Computed values

DFT (r2SCAN) predicts that Cu₂NaS₂ [P-3m1, No. 164] has a calculated density of 4.19 g/cm^3, a ΔE vs. competing phases of -12 meV per atom, an atomisation energy per atom of 3.60 eV/atom and an electronic density of states at the Fermi level N(EF) of 0.64 per eV per atom. DFT (r2SCAN) predicts that Sc2ZrCo [Cmcm] has a calculated density of 4.95 g/cm^3, a ΔE vs. competing phases of 52 meV per atom, an atomisation energy per atom of 4.74 eV/atom and an electronic density of states at the Fermi level N(EF) of 0.81 per eV per atom. r²SCAN+rVV10 predicts that K₂BaU₂O₁₉As₂Se₂ [C2/c, No. 15] (non-spin-polarized) has a calculated density of 4.91 g/cm^3 and an atomisation energy per atom of 4.95 eV/atom. DFT (r2SCAN) predicts that IrB2 [C2/m] has a calculated density of 12.65 g/cm^3, a ΔE vs. competing phases of 134 meV per atom, an atomisation energy per atom of 6.55 eV/atom and an electronic density of states at the Fermi level N(EF) of 0.39 per eV per atom. r²SCAN+rVV10 gives Co8Pt [Cmcm] a calculated density of 11.04 g/cm^3, a ΔE vs. competing phases of 34 meV per atom, an atomisation energy per atom of 5.13 eV/atom and an electronic density of states at the Fermi level N(EF) of 0.74 per eV per atom. DFT (r2SCAN) gives Zr3Nb2Ga3 [P63/mcm] a calculated density of 7.35 g/cm^3, a ΔE vs. competing phases of -9 meV per atom, an atomisation energy per atom of 5.38 eV/atom and an electronic density of states at the Fermi level N(EF) of 0.45 per eV per atom. DFT (LDA) gives Nb₃B₂ [P4/mbm, No. 127] a calculated density of 8.17 g/cm^3, a ΔE vs. competing phases of -21 meV per atom and an electronic density of states at the Fermi level N(EF) of 0.29 per eV per atom. As measured, it has a density of 7.906 g/cm³ (X-ray density). r²SCAN+rVV10 gives SnSc₂Te₄ [C2/m, No. 12] a calculated density of 5.35 g/cm^3, a ΔE vs. competing phases of 43 meV per atom and an atomisation energy per atom of 4.17 eV/atom. DFT (r2SCAN) predicts that Ti₄CaN₆ [C2/m, No. 12] has a calculated density of 4.12 g/cm^3, a ΔE vs. competing phases of 14 meV per atom and an atomisation energy per atom of 6.17 eV/atom. DFT (r2SCAN) gives Cu₁₁Sr [I4₁/amd, No. 141] a calculated density of 7.97 g/cm^3, a ΔE vs. competing phases of 22 meV per atom, an atomisation energy per atom of 3.73 eV/atom and an electronic density of states at the Fermi level N(EF) of 0.31 per eV per atom. r²SCAN+rVV10 gives SrInSnH [P3m1] a calculated density of 5.50 g/cm^3, a ΔE vs. competing phases of -2 meV per atom and an atomisation energy per atom of 3.10 eV/atom. r²SCAN+U predicts that W₅Li₇O₁₆ [P1, No. 1] has a calculated density of 6.56 g/cm^3 and a ΔE vs. competing phases of 88 meV per atom. r²SCAN+rVV10 predicts that Zr2Ta3Ge4 [P21/c] has a calculated density of 10.86 g/cm^3, a ΔE vs. competing phases of -54 meV per atom, an atomisation energy per atom of 6.62 eV/atom and an electronic density of states at the Fermi level N(EF) of 0.33 per eV per atom. DFT (r2SCAN) predicts that HfZr2Ir3 [Immm] has a calculated density of 14.36 g/cm^3, a ΔE vs. competing phases of 0 meV per atom, an atomisation energy per atom of 7.54 eV/atom and an electronic density of states at the Fermi level N(EF) of 0.30 per eV per atom. DFT (r2SCAN) predicts that cubic HfB has a calculated density of 11.19 g/cm^3, an atomisation energy per atom of 6.75 eV/atom and an electronic density of states at the Fermi level N(EF) of 0.509 per eV per atom. Measurements on HfB (Fm-3m) find a density of 12.8 g/cm³ (cubic B1, theoretical, from lattice). DFT (r2SCAN) gives Nb₁₅Yb [Pm-3m, No. 221] (non-spin-polarized) a calculated density of 8.81 g/cm^3, an atomisation energy per atom of 6.05 eV/atom and an electronic density of states at the Fermi level N(EF) of 1.521 per eV per atom.